Calculated properties

ScSn$_{2}$ deposited on GaAs(001)
functional: r2SCAN
γ$_{int}$: -0.08 J m⁻²